Calculated properties

Crystal  Symmetry  System  Method  Remark  Metastable (2−/−) charge transition level above the VBM [eV]  Metastable (2−/−) charge transition level below the CBM [eV]
monoclinic HfO₂  P2₁/c  nearest-neighbor In_Hf–Liᵢ pair  HSE  some electrons of In_Hf–Li_i(-2) may be the host's own  5.43  0.25